Simulation summary

Calculations on Cu2PtFe (P4mm) with PBEsol+DMFT yield a maximum PM-phase persistent d-shell moment of 2.537 μB and a largest equal-time local magnetic moment of any d shell of 2.754 μB.

With PBEsol+DMFT, we obtain for Heusler NbCo2Al (Fm-3m) a maximum PM-phase persistent d-shell moment of 0.568 μB, a largest equal-time local magnetic moment of any d shell of 1.709 μB and a m*/m_band of 2.066.

Calculations on antiperovskite Mn4N (at 3 GPa) with PBEsol+DMFT yield a maximum PM-phase persistent d-shell moment of 3.829 μB and a largest equal-time local magnetic moment of any d shell of 3.928 μB.

Calculations on Ga3AlMn2Ti2 (I4mm) with PBEsol+DMFT yield a maximum PM-phase persistent d-shell moment of 2.551 μB and a largest equal-time local magnetic moment of any d shell of 2.964 μB.

Calculations on PtNb (P4/mmm) with PBEsol+DMFT yield a maximum PM-phase persistent d-shell moment of 0.097 μB, a largest equal-time local magnetic moment of any d shell of 1.725 μB and a m*/m_band of 1.075.

With PBEsol+DMFT, we obtain for PdPtRhY (Pmmm) a maximum PM-phase persistent d-shell moment of 0.186 μB, a largest equal-time local magnetic moment of any d shell of 1.200 μB and a m*/m_band of 1.158.

With PBEsol+DMFT, we obtain for Rh3La2Ge (R-3m) a maximum PM-phase persistent d-shell moment of 0.017 μB, a largest equal-time local magnetic moment of any d shell of 1.204 μB and a m*/m_band of 1.062.

Calculations on ZnNiIrMo (I-4m2) (on the lattice of TaIrNiZn) with PBEsol+DMFT yield a maximum PM-phase persistent d-shell moment of 0.254 μB, a largest equal-time local magnetic moment of any d shell of 1.779 μB and a m*/m_band of 1.399.

Calculations on Ag2RhIrCa4N2 (I4/mmm) with PBEsol+DMFT yield a maximum PM-phase persistent d-shell moment of 0.000 μB, a largest equal-time local magnetic moment of any d shell of 1.108 μB and a m*/m_band of 1.009.

With PBEsol+DMFT, we obtain for CrFePd8Au2 (Fmmm) (remark: not the ground state) a maximum PM-phase persistent d-shell moment of 4.211 μB and a largest equal-time local magnetic moment of any d shell of 4.321 μB.

Calculations on Ga2Fe (Pmmm) with PBEsol+DMFT yield a maximum PM-phase persistent d-shell moment of 0.538 μB, a largest equal-time local magnetic moment of any d shell of 1.777 μB and a m*/m_band of 1.680.

Calculations on Zr3Mo (P4/nmm) with PBEsol+DMFT yield a maximum PM-phase persistent d-shell moment of 0.179 μB, a largest equal-time local magnetic moment of any d shell of 1.753 μB and a m*/m_band of 1.046.

Calculations on InAuTi (F-43m) with PBEsol+DMFT yield a maximum PM-phase persistent d-shell moment of 0.056 μB and a largest equal-time local magnetic moment of any d shell of 1.662 μB.

Calculations on CrBa2O4 (I4/mmm) with PBEsol+DMFT yield a maximum PM-phase persistent d-shell moment of 1.867 μB, a largest equal-time local magnetic moment of any d shell of 2.319 μB and a m*/m_band of 3.574.

With PBEsol+DMFT, we obtain for TiZrHfTe6 (P312) a maximum PM-phase persistent d-shell moment of 0.123 μB, a largest equal-time local magnetic moment of any d shell of 1.527 μB and a m*/m_band of 1.076.

Calculations on GaTi6O (R-3) with PBEsol+DMFT yield a maximum PM-phase persistent d-shell moment of 0.186 μB, a largest equal-time local magnetic moment of any d shell of 1.647 μB and a m*/m_band of 1.299.

Calculations on VSeBr (P21/m) (at 6 GPa) with PBEsol+DMFT yield a maximum PM-phase persistent d-shell moment of 1.813 μB and a largest equal-time local magnetic moment of any d shell of 2.369 μB.

Calculations on Pd2PtFe3 (Cmmm) with PBEsol+DMFT yield a maximum PM-phase persistent d-shell moment of 2.674 μB and a largest equal-time local magnetic moment of any d shell of 2.858 μB.

With PBEsol+DMFT, we obtain for Ga2MnSe4 (I-4) (-3.6% biaxial strain in the (001) plane, other dimensions held) a maximum PM-phase persistent d-shell moment of 4.778 μB and a largest equal-time local magnetic moment of any d shell of 4.802 μB.

Calculations on TiTaCd2 (P4/mmm) with PBEsol+DMFT yield a maximum PM-phase persistent d-shell moment of 0.685 μB, a largest equal-time local magnetic moment of any d shell of 1.822 μB and a m*/m_band of 1.478.

With PBEsol+DMFT, we obtain for Pd3Ta (Fmmm) a maximum PM-phase persistent d-shell moment of 0.011 μB, a largest equal-time local magnetic moment of any d shell of 0.771 μB and a m*/m_band of 1.014.

With PBEsol+DMFT, we obtain for SnRh2Li (Fm-3m) a maximum PM-phase persistent d-shell moment of 0.000 μB, a largest equal-time local magnetic moment of any d shell of 1.122 μB and a m*/m_band of 1.133.

Calculations on YCo2SiAs (Fmm2) with PBEsol+DMFT yield a maximum PM-phase persistent d-shell moment of 0.343 μB, a largest equal-time local magnetic moment of any d shell of 1.395 μB and a m*/m_band of 1.595.

Calculations on Co4MnSc (F-43m) with PBEsol+DMFT yield a maximum PM-phase persistent d-shell moment of 3.753 μB and a largest equal-time local magnetic moment of any d shell of 3.869 μB.

Calculations on VPtAl2 (P4/mmm) with PBEsol+DMFT yield a maximum PM-phase persistent d-shell moment of 1.159 μB, a largest equal-time local magnetic moment of any d shell of 2.196 μB and a m*/m_band of 2.149.

With PBEsol+DMFT, we obtain for AlCoRhZr (F-43m) (remark: not the ground state) a maximum PM-phase persistent d-shell moment of 0.606 μB, a largest equal-time local magnetic moment of any d shell of 1.503 μB and a m*/m_band of 1.837.

Calculations on Ag3Ni2Rh (P4/mmm) (on the lattice of RhNi2Zn3) with PBEsol+DMFT yield a maximum PM-phase persistent d-shell moment of 0.306 μB, a largest equal-time local magnetic moment of any d shell of 1.185 μB and a m*/m_band of 1.773.

Calculations on Al2FeMn (P4/mmm) with PBEsol+DMFT yield a maximum PM-phase persistent d-shell moment of 2.268 μB and a largest equal-time local magnetic moment of any d shell of 2.749 μB.

With PBEsol+DMFT, we obtain for AuTi2 (I4/mmm) a maximum PM-phase persistent d-shell moment of 0.092 μB, a largest equal-time local magnetic moment of any d shell of 1.663 μB and a m*/m_band of 1.166.

With PBEsol+DMFT, we obtain for CrGeS2 (R-3m) (on the lattice of CrSnS2) a maximum PM-phase persistent d-shell moment of 2.996 μB and a largest equal-time local magnetic moment of any d shell of 3.239 μB.

With PBEsol+DMFT, we obtain for zinc-blende CoN (at 12 GPa) a maximum PM-phase persistent d-shell moment of 0.237 μB, a largest equal-time local magnetic moment of any d shell of 1.610 μB and a m*/m_band of 1.404.

With PBEsol+DMFT, we obtain for defect chalcopyrite Ga2MnS4 (-1.5% biaxial strain in the (001) plane) a maximum PM-phase persistent d-shell moment of 4.775 μB and a largest equal-time local magnetic moment of any d shell of 4.799 μB.